DFT results

amorphous InGaZnO4, Ga atom (bonded to 5 O; 3.99 Å from the defect) at an O vacancy holding two H (charge 0; as two H on metals; the missing O was bonded to 1 In and 2 Ga; nearest metals Ga at 2.0 Å, Ga at 2.0 Å, In at 2.4 Å, Zn at 2.9 Å and Zn at 3.0 Å) | HSE06 on r2SCAN geometries (remark: such values missed their lab check; a learned potential made the glass; the sign means little, as η is near 1) | quadrupole coupling C_Q of ⁷¹Ga 17.3 MHz
amorphous phase of In-Ga-Zn-O with 1:3:6 cation stoichiometry, Ga atom (bonded to 5 O; 3.04 Å from the defect) at interstitial H (charge -1; as a hydroxyl; nearest metals Zn at 2.5 Å, Zn at 2.5 Å, Zn at 2.6 Å, Zn at 2.8 Å and Zn at 3.0 Å) | LAK on r2SCAN geometries (remark: such values missed their lab check; a learned potential made the glass; it may ionize in a larger cell; metals trap two of the electrons, and in HSE06 such forms are almost never as stable as charge +1; the sign means little, as η is near 1) | quadrupole coupling C_Q of ⁷¹Ga -11.4 MHz
amorphous phase of In-Ga-Zn-O with 1:2:1 cation stoichiometry, Ga atom (with a share of the trapped electrons; neighbours O at 1.86, 1.87 and 1.87 Å; nearest metal Ga at 2.58 Å; 1.6 Å from the defect) at an O vacancy (charge 0; the missing O was bonded to 2 Ga and 1 Zn; nearest metals Ga at 1.5 Å, Ga at 1.6 Å, Zn at 2.1 Å, Zn at 3.4 Å and Ga at 3.5 Å) | LAK on r2SCAN geometries (remark: such values missed their lab check; a learned potential made the glass) | quadrupole coupling C_Q of ⁷¹Ga 6.7 MHz | field-gradient asymmetry η 0.06
amorphous form of Ga$_{2}$O$_{3}$, Ga atom (bonded to 4 O; to 5 O without the defect; 2.44 Å from the defect) at an O vacancy (charge +2; the missing O was bonded to 3 Ga; nearest metals Ga at 1.8 Å, Ga at 2.2 Å, Ga at 2.4 Å, Ga at 2.4 Å and Ga at 3.2 Å) | HSE06 on r2SCAN geometries (remark: such values missed their lab check; a learned potential made the glass; includes a lasting rearrangement of the glass) | quadrupole coupling C_Q of ⁷¹Ga 14.5 MHz
a-In-Ga-O (cation ratio In:Ga = 1:1), Ga atom (bonded to 4 O; 2.82 Å from the defect) at interstitial H (charge -1; as a hydroxyl; nearest metals Ga at 2.4 Å, In at 2.6 Å, In at 2.7 Å, Ga at 2.8 Å and Ga at 2.9 Å) | HSE06 on r2SCAN geometries (remark: such values missed their lab check; a learned potential made the glass; the structure isn't a minimum in HSE06; metals trap two of the electrons, and in HSE06 such forms are almost never as stable as charge +1; includes a lasting rearrangement of the glass) | quadrupole coupling C_Q of ⁷¹Ga 12.6 MHz
amorphous phase of In-Ga-Zn-O with 4:2:3 cation stoichiometry, Ga atom (neighbours O at 1.82, 1.87 and 1.89 Å; H at 1.58 Å; nearest metal Zn at 3.20 Å; 1.58 Å from the defect) at an O vacancy holding one H (charge -1; as H on metal; the missing O was bonded to 1 In, 1 Ga and 2 Zn; nearest metals In at 1.4 Å, In at 2.1 Å, In at 2.1 Å, Zn at 3.0 Å and Ga at 3.4 Å) | HSE06 on r2SCAN geometries (remark: such values missed their lab check; a learned potential made the glass; metals trap two of the electrons, and in HSE06 such forms are almost never as stable as charge +1) | quadrupole coupling C_Q of ⁷¹Ga 17.6 MHz | field-gradient asymmetry η 0.67
amorphous phase of In-Ga-Zn-O with 1:1:2 cation stoichiometry, Ga atom (bonded to 5 O; 2.94 Å from the defect) at interstitial H (charge -1; as a hydroxyl; nearest metals Zn at 2.3 Å, Zn at 2.4 Å, In at 2.5 Å, Ga at 2.6 Å and Ga at 2.8 Å) | HSE06 on r2SCAN geometries (remark: such values missed their lab check; a learned potential made the glass; it may ionize in a larger cell; metals trap two of the electrons, and in HSE06 such forms are almost never as stable as charge +1) | quadrupole coupling C_Q of ⁷¹Ga -29.5 MHz
amorphous phase of In-Ga-Zn-O with 1:3:2 cation stoichiometry, Ga atom (bonded to 4 O; 3.60 Å from the defect) at an O vacancy holding two H (charge 0; as two H on metals; the missing O was bonded to 2 In and 1 Ga; nearest metals In at 1.8 Å, Ga at 1.8 Å, In at 2.3 Å, Ga at 3.1 Å and Ga at 3.2 Å) | HSE06 on r2SCAN geometries (remark: such values missed their lab check; a learned potential made the glass) | quadrupole coupling C_Q of ⁷¹Ga -16.4 MHz
amorphous phase of In-Ga-Zn-O with 2:1:2 cation stoichiometry, Ga atom (bonded to 4 O; 2.29 Å from the defect) at interstitial H (charge +1; as a hydroxyl; nearest metals Ga at 2.3 Å, Ga at 2.5 Å, Zn at 2.7 Å, Ga at 3.3 Å and In at 3.3 Å) | HSE06 on r2SCAN geometries (remark: such values missed their lab check; a learned potential made the glass; includes a lasting rearrangement of the glass) | quadrupole coupling C_Q of ⁷¹Ga 21.2 MHz
amorphous phase of In-Ga-Zn-O with 2:2:1 cation stoichiometry, Ga atom (bonded to 5 O; 3.77 Å from the defect) at interstitial H (charge -1; as H on metal; nearest metals In at 1.9 Å, In at 2.0 Å, In at 2.2 Å, Zn at 2.9 Å and Ga at 3.2 Å) | LAK on r2SCAN geometries (remark: such values missed their lab check; a learned potential made the glass; usually not the lowest form at this charge) | quadrupole coupling C_Q of ⁷¹Ga 13.9 MHz
a-In-Ga-O (cation ratio In:Ga = 3:1), Ga atom (bonded to 4 O at 1.83 to 1.88 Å), defect-free, quenched sample 4 | HSE06 on r2SCAN geometries (remark: such values missed their lab check; a learned potential made the glass) | quadrupole coupling C_Q of ⁷¹Ga 14.6 MHz
amorphous In-Ga-Zn oxide (In:Ga:Zn = 3:2:1), Ga atom (bonded to 5 O; 2.24 Å from the defect) at an O vacancy (charge +2; the missing O was bonded to 2 In and 2 Ga; nearest metals In at 2.2 Å, Ga at 2.2 Å, Ga at 2.3 Å, In at 2.4 Å and In at 3.0 Å) | HSE06 on r2SCAN geometries (remark: such values missed their lab check; a learned potential made the glass; includes a lasting rearrangement of the glass) | quadrupole coupling C_Q of ⁷¹Ga 17.0 MHz